AuInSn (space group R-3m), (11-20) surface, 7.0 Å film / DFT-PBE (remark: doubtful) / mean density of states in a window of roughly ±0.2 eV centred on E_F 0.422 states/eV per atom
ordered GaAl0.75In0.25O3 (space group R3, rhombohedral) / DFT-PBEsol / theoretical band-gap energy 2.91 eV
SrMgSeTe (space group R3m), (11-20) surface, 4.3 Å film / DFT-PBE / electron affinity 2.64 eV
L12 InAg3, point defect Au_Ag, substituted fraction x = 1/24 / DFT-r2SCAN / lattice constant a 4.186 angstrom / ⟨d⟩ from the doped site to its 12 NNs 2.963 angstrom / change in average atomic volume 0.050 %
Cd3HgSTe3 (space group R3m) / DFT-r2SCAN / formation energy per atom -0.50 eV atom⁻¹
ZrTiRe4 (space group P63mc) / DFT-PBEsol / bulk modulus K 273 GPa
MoTaN2 (space group P63/mmc, hexagonal) / PET-OMAD-S (machine-learned potential) / G_H 218.9 GPa / Hill-averaged Young's modulus 539.0 GPa / elastic constant C11 565.9 GPa / elastic constant C12 210.6 GPa / elastic constant C13 174.2 GPa / elastic constant C33 773.3 GPa
In2ScN3(100) surface (space group Cmc21, orthorhombic), film 16.0 angstroms in thickness / DFT-r2SCAN / electron affinity 4.08 eV